{"formula": "Rb3NaZn2F9", "sg": "P-3m1", "xc": "DFT (r2SCAN)", "field gradient Vzz (Na) [×10²¹ V/m²]": -0.43, "field gradient's asymmetry (Na)": 0.00, "quadrupole coupling size (Na) [MHz]": 1.07, "highest NQR line (Na) [MHz]": 0.535, "field gradient Vzz (Zn) [×10²¹ V/m²]": 0.87, "field gradient's asymmetry (Zn)": 0.00}
{"formula": "C14H12CuN6O2S2", "sg": "P-1", "xc": "r²SCAN+rVV10", "field gradient Vzz (Cu) [×10²¹ V/m²]": -11.2, "field gradient's asymmetry (Cu)": 0.28, "quadrupole coupling size (Cu) [MHz]": 59.6, "highest NQR line (Cu) [MHz]": 30.2, "field gradient Vzz (O) [×10²¹ V/m²]": 10.3, "field gradient's asymmetry (O)": 0.96}
{"formula": "C17H16Cl3N3O", "sg": "P-1", "xc": "r²SCAN+rVV10", "field gradient Vzz (O) [×10²¹ V/m²]": 24.6, "field gradient's asymmetry (O)": 0.49, "quadrupole coupling size (O) [MHz]": 15.2, "highest NQR line (O) [MHz]": 4.38}
{"formula": "Y2RhZn6", "sg": "P-3m1", "xc": "DFT (r2SCAN)", "field gradient Vzz (Y) [×10²¹ V/m²]": 2.63, "field gradient's asymmetry (Y)": 0.00, "field gradient Vzz (Rh) [×10²¹ V/m²]": 3.21, "field gradient's asymmetry (Rh)": 0.00, "field gradient Vzz (Zn) [×10²¹ V/m²]": -3.22, "field gradient's asymmetry (Zn)": 0.13}
{"formula": "Gd2TiMoO8", "sg": "I-4", "xc": "DFT (r2SCAN)", "field gradient Vzz (Ti) [×10²¹ V/m²]": 3.57, "field gradient's asymmetry (Ti)": 0.00, "quadrupole coupling size (Ti) [MHz]": 21.3, "highest NQR line (Ti) [MHz]": 4.57, "field gradient Vzz (Mo) [×10²¹ V/m²]": 9.66, "field gradient's asymmetry (Mo)": 0.00}
{"formula": "AgAu5Zn3", "sg": "P63/mcm", "xc": "DFT (r2SCAN)", "field gradient Vzz (Ag) [×10²¹ V/m²]": -3.27, "field gradient's asymmetry (Ag)": 0.00, "field gradient Vzz (Zn) [×10²¹ V/m²]": 3.19, "field gradient's asymmetry (Zn)": 0.17, "quadrupole coupling size (Zn) [MHz]": 9.42, "highest NQR line (Zn) [MHz]": 2.81}
{"formula": "Ti2Mn", "sg": "I4/mmm", "xc": "DFT (r2SCAN)", "field gradient Vzz (Ti) [×10²¹ V/m²]": -0.05, "field gradient's asymmetry (Ti)": 0.00, "quadrupole coupling size (Ti) [MHz]": 0.287, "highest NQR line (Ti) [MHz]": 0.061, "field gradient Vzz (Mn) [×10²¹ V/m²]": 0.60, "field gradient's asymmetry (Mn)": 0.00}
{"formula": "BaRu4B4", "sg": "P42/n", "xc": "DFT (r2SCAN)", "field gradient Vzz (Ba) [×10²¹ V/m²]": 15.3, "field gradient's asymmetry (Ba)": 0.00, "quadrupole coupling size (Ba) [MHz]": 87.2, "highest NQR line (Ba) [MHz]": 43.6, "field gradient Vzz (Ru) [×10²¹ V/m²]": 7.94, "field gradient's asymmetry (Ru)": 0.80}
{"formula": "Ba6Sb3IBr2", "sg": "C2/m", "xc": "r²SCAN+rVV10", "field gradient Vzz (I) [×10²¹ V/m²]": -7.33, "field gradient's asymmetry (I)": 0.18, "quadrupole coupling size (I) [MHz]": 122, "highest NQR line (I) [MHz]": 36.3, "field gradient Vzz (Br) [×10²¹ V/m²]": -3.94, "field gradient's asymmetry (Br)": 0.11}
{"formula": "CoRh3Ir4", "sg": "C2/m", "xc": "DFT (r2SCAN)", "field gradient Vzz (Co) [×10²¹ V/m²]": -4.39, "field gradient's asymmetry (Co)": 0.50, "quadrupole coupling size (Co) [MHz]": 44.6, "highest NQR line (Co) [MHz]": 9.30}
{"formula": "K2NaUTe4", "sg": "P2/m", "xc": "r²SCAN+rVV10", "field gradient Vzz (Na) [×10²¹ V/m²]": 0.153, "field gradient's asymmetry (Na)": 0.68, "quadrupole coupling size (Na) [MHz]": 0.385, "highest NQR line (Na) [MHz]": 0.206}
{"formula": "Sr2IrSnN", "sg": "P4/mmm", "xc": "DFT (r2SCAN)", "field gradient Vzz (Sr) [×10²¹ V/m²]": -4.25, "field gradient's asymmetry (Sr)": 0.00, "quadrupole coupling size (Sr) [MHz]": 31.3, "highest NQR line (Sr) [MHz]": 5.22, "field gradient Vzz (Sn) [×10²¹ V/m²]": 12.9, "field gradient's asymmetry (Sn)": 0.00}